| formula | case | method | remark | result |
|---|---|---|---|---|
| InGaZnO4 in a low-density amorphous state at 4.75 g/cm³ | O atom (neighbours Ga at 1.94 Å (which has 4 O), Zn at 2.07 Å (4 O), In at 2.08 Å (4 O), Zn at 2.18 Å (4 O)), defect-free quenched configuration #8, spectral broadening 1 eV, measured ZnO peak used as the energy calibration standard | r²SCAN with a full core hole | such values missed their lab check; a learned potential made the glass | photon energy at which the O K-edge absorption cross section first reaches 0.25 Mb 531.29 eV; centre of gravity of the oxygen K-edge X-ray absorption spectrum over 528–548 eV 538.42 eV; position of the 1st of 3 absorption peaks at the O K edge 534.7 eV; O K-edge absorption peak energy (2nd of 3 peaks) 538.6 eV; energy of the 3rd of 3 absorption maxima at the oxygen K edge 541.9 eV |
| amorphous gallium-zinc oxide (5:1 Ga:Zn) | O atom (neighbours Ga at 1.80 Å (which has 4 O), Ga at 1.83 Å (5 O), Zn at 2.07 Å (4 O)), defect-free quenched configuration #4, spectral broadening 1 eV, measured ZnO peak used as the energy calibration standard | r²SCAN with a full core hole | such values missed their lab check; a learned potential made the glass | photon energy at which the O K-edge absorption cross section first reaches 0.25 Mb 532.48 eV; centre of gravity of the oxygen K-edge X-ray absorption spectrum over 528–548 eV 538.95 eV; position of the 1st of 3 absorption peaks at the O K edge 534.2 eV; O K-edge absorption peak energy (2nd of 3 peaks) 539.0 eV; energy of the 3rd of 3 absorption maxima at the oxygen K edge 546.7 eV |
| amorphous indium-gallium oxide (2:1 In:Ga) | O atom (neighbours Ga at 1.88 Å (which has 5 O), Ga at 2.04 Å (5 O), In at 2.15 Å (6 O); 2.49 Å from the defect) at an O vacancy (charge 0; the missing O was bonded to 1 In and 2 Ga; nearest metals Ga at 2.0 Å, In at 2.1 Å, Ga at 2.3 Å, In at 2.4 Å and In at 3.2 Å), 1 eV broadening, energies calibrated against the measured ZnO peak | LAK with a full core hole on r²SCAN geometries | such values missed their lab check; a learned potential made the glass | photon energy at which the O K-edge absorption cross section first reaches 0.25 Mb 531.58 eV; centre of gravity of the oxygen K-edge X-ray absorption spectrum over 528–548 eV 538.73 eV; position of the 1st of 3 absorption peaks at the O K edge 533.4 eV; O K-edge absorption peak energy (2nd of 3 peaks) 539.0 eV; energy of the 3rd of 3 absorption maxima at the oxygen K edge 540.8 eV |
| amorphous In-Ga oxide (In:Ga = 1:2) | O atom (neighbours Ga at 1.80 Å (which has 4 O), Ga at 1.88 Å (4 O), In at 2.13 Å (5 O); 1.42 Å from the defect) at an O vacancy (charge +2; the missing O was bonded to 1 In and 2 Ga; nearest metals Ga at 1.7 Å, Ga at 1.9 Å, In at 2.2 Å, In at 3.2 Å and Ga at 3.5 Å), 1 eV broadening, energy scale calibrated to ZnO's measured peak | LAK with a full core hole on r²SCAN geometries | such values missed their lab check; a learned potential made the glass | photon energy at which the O K-edge absorption cross section first reaches 0.25 Mb 532.32 eV; centre of gravity of the oxygen K-edge X-ray absorption spectrum over 528–548 eV 538.78 eV; position of the 1st of 3 absorption peaks at the O K edge 534.3 eV; O K-edge absorption peak energy (2nd of 3 peaks) 536.6 eV; energy of the 3rd of 3 absorption maxima at the oxygen K edge 539.3 eV |
| amorphous gallium-zinc oxide (1:2 Ga:Zn) | O atom (neighbours Ga at 1.86 Å (which has 4 O), Zn at 2.01 Å (4 O), Zn at 2.01 Å (4 O), Zn at 2.18 Å (4 O); 2.73 Å from the defect) at an O vacancy (charge +2; the missing O was bonded to 4 Zn; nearest metals Zn at 2.1 Å, Zn at 2.4 Å, Zn at 2.5 Å, Zn at 2.9 Å and Ga at 3.0 Å), 1 eV broadening, energies calibrated against the measured ZnO peak | r²SCAN with a full core hole | such values missed their lab check; a learned potential made the glass; includes a lasting rearrangement of the glass | photon energy at which the O K-edge absorption cross section first reaches 0.25 Mb 532.08 eV; centre of gravity of the oxygen K-edge X-ray absorption spectrum over 528–548 eV 538.48 eV; position of the 1st of 3 absorption peaks at the O K edge 535.6 eV; O K-edge absorption peak energy (2nd of 3 peaks) 537.7 eV; energy of the 3rd of 3 absorption maxima at the oxygen K edge 546.9 eV |
| amorphous indium-gallium oxide (1:5 In:Ga) | O atom (neighbours Ga at 1.79 Å (which has 4 O), In at 2.00 Å (4 O); 2.5 Å from the defect) at an O vacancy (charge +2; the missing O was bonded to 4 Ga; nearest metals Ga at 2.2 Å, Ga at 2.3 Å, Ga at 3.1 Å, Ga at 3.1 Å and Ga at 3.1 Å), 1 eV broadening, energies calibrated against the measured ZnO peak | r²SCAN with a full core hole | such values missed their lab check; a learned potential made the glass; includes a lasting rearrangement of the glass | photon energy at which the O K-edge absorption cross section first reaches 0.25 Mb 529.95 eV; centre of gravity of the oxygen K-edge X-ray absorption spectrum over 528–548 eV 538.06 eV; position of the 1st of 4 absorption peaks at the O K edge 530.5 eV; O K-edge absorption peak energy (2nd of 4 peaks) 532.7 eV; energy of the 3rd of 4 absorption maxima at the oxygen K edge 535.4 eV; O K-edge XAS peak position (4th of 4 peaks) 539.2 eV |
| a-InGaZnO (In:Ga:Zn = 2:3:1) | O atom (neighbours Ga at 1.96 Å (which has 5 O), In at 2.05 Å (5 O), In at 2.09 Å (6 O)), defect-free quenched configuration #2, spectral broadening 1 eV, measured ZnO peak used as the energy calibration standard | LAK with a full core hole on r²SCAN geometries | such values missed their lab check; a learned potential made the glass | photon energy at which the O K-edge absorption cross section first reaches 0.25 Mb 531.37 eV; centre of gravity of the oxygen K-edge X-ray absorption spectrum over 528–548 eV 538.59 eV; position of the 1st of 4 absorption peaks at the O K edge 532.6 eV; O K-edge absorption peak energy (2nd of 4 peaks) 537.1 eV; energy of the 3rd of 4 absorption maxima at the oxygen K edge 539.8 eV; O K-edge XAS peak position (4th of 4 peaks) 546.0 eV |
| a-InGaZnO (In:Ga:Zn = 1:4:1) | O atom (neighbours Ga at 1.85 Å (which has 4 O), Ga at 1.88 Å (4 O), Ga at 1.89 Å (5 O); 3.83 Å from the defect) at an O vacancy (charge +2; the missing O was bonded to 1 In and 2 Ga; nearest metals Ga at 2.1 Å, In at 2.1 Å, Ga at 2.6 Å, Ga at 3.0 Å and In at 3.5 Å), 1 eV broadening, energies calibrated against the measured ZnO peak | LAK with a full core hole on r²SCAN geometries | such values missed their lab check; a learned potential made the glass | photon energy at which the O K-edge absorption cross section first reaches 0.25 Mb 532.98 eV; centre of gravity of the oxygen K-edge X-ray absorption spectrum over 528–548 eV 539.03 eV; position of the 1st of 3 absorption peaks at the O K edge 535.0 eV; O K-edge absorption peak energy (2nd of 3 peaks) 538.6 eV; energy of the 3rd of 3 absorption maxima at the oxygen K edge 543.2 eV |
| amorphous indium-zinc oxide (5:1 In:Zn) | O atom (neighbours Zn at 2.03 Å (which has 4 O), In at 2.15 Å (6 O), In at 2.15 Å (6 O), In at 2.39 Å (6 O)), defect-free quenched configuration #4, spectral broadening 1 eV, measured ZnO peak used as the energy calibration standard | r²SCAN with a full core hole | such values missed their lab check; a learned potential made the glass | photon energy at which the O K-edge absorption cross section first reaches 0.25 Mb 531.35 eV; centre of gravity of the oxygen K-edge X-ray absorption spectrum over 528–548 eV 538.06 eV; position of the 1st of 3 absorption peaks at the O K edge 532.9 eV; O K-edge absorption peak energy (2nd of 3 peaks) 537.2 eV; energy of the 3rd of 3 absorption maxima at the oxygen K edge 539.3 eV |
| amorphous indium-zinc oxide (2:1 In:Zn) | O atom (neighbours In at 2.10 Å (which has 4 O), In at 2.11 Å (5 O), In at 2.17 Å (5 O); 1.89 Å from the defect) at an O vacancy (charge +2; the missing O was bonded to 2 In and 1 Zn; nearest metals In at 2.4 Å, Zn at 2.6 Å, In at 2.8 Å, In at 3.0 Å and In at 3.1 Å), 1 eV broadening, energies calibrated against the measured ZnO peak | r²SCAN with a full core hole | such values missed their lab check; a learned potential made the glass | photon energy at which the O K-edge absorption cross section first reaches 0.25 Mb 531.44 eV; centre of gravity of the oxygen K-edge X-ray absorption spectrum over 528–548 eV 538.30 eV; position of the 1st of 3 absorption peaks at the O K edge 533.2 eV; O K-edge absorption peak energy (2nd of 3 peaks) 537.2 eV; energy of the 3rd of 3 absorption maxima at the oxygen K edge 546.2 eV |
| amorphous gallium-zinc oxide (2:1 Ga:Zn) | O atom (neighbours Ga at 1.87 Å (which has 4 O), Ga at 1.89 Å (4 O), Ga at 2.15 Å (5 O)), defect-free quenched configuration #5, spectral broadening 1 eV, measured ZnO peak used as the energy calibration standard | r²SCAN with half a core hole | such values missed their lab check; a learned potential made the glass | photon energy at which the O K-edge absorption cross section first reaches 0.25 Mb 532.72 eV; centre of gravity of the oxygen K-edge X-ray absorption spectrum over 528–548 eV 538.91 eV; position of the 1st of 3 absorption peaks at the O K edge 534.6 eV; O K-edge absorption peak energy (2nd of 3 peaks) 537.9 eV; energy of the 3rd of 3 absorption maxima at the oxygen K edge 540.7 eV |
| amorphous gallium-zinc oxide (1:1 Ga:Zn) | O atom (neighbours Ga at 1.85 Å (which has 4 O), Ga at 1.85 Å (4 O), Zn at 2.21 Å (4 O), Zn at 2.36 Å (5 O)), defect-free quenched configuration #4, spectral broadening 1 eV, measured ZnO peak used as the energy calibration standard | r²SCAN with half a core hole | such values missed their lab check; a learned potential made the glass | photon energy at which the O K-edge absorption cross section first reaches 0.25 Mb 532.38 eV; centre of gravity of the oxygen K-edge X-ray absorption spectrum over 528–548 eV 539.10 eV; position of the 1st of 4 absorption peaks at the O K edge 535.2 eV; O K-edge absorption peak energy (2nd of 4 peaks) 538.5 eV; energy of the 3rd of 4 absorption maxima at the oxygen K edge 540.6 eV; O K-edge XAS peak position (4th of 4 peaks) 544.4 eV |
| a-InGaZnO (In:Ga:Zn = 2:1:1) | O atom (neighbours Ga at 1.82 Å (which has 4 O), Zn at 1.92 Å (4 O), In at 2.06 Å (5 O)), defect-free quenched configuration #7, spectral broadening 1 eV, measured ZnO peak used as the energy calibration standard | LAK with a full core hole on r²SCAN geometries | such values missed their lab check; a learned potential made the glass | photon energy at which the O K-edge absorption cross section first reaches 0.25 Mb 532.23 eV; centre of gravity of the oxygen K-edge X-ray absorption spectrum over 528–548 eV 538.61 eV; position of the 1st of 4 absorption peaks at the O K edge 534.4 eV; O K-edge absorption peak energy (2nd of 4 peaks) 536.4 eV; energy of the 3rd of 4 absorption maxima at the oxygen K edge 539.5 eV; O K-edge XAS peak position (4th of 4 peaks) 544.2 eV |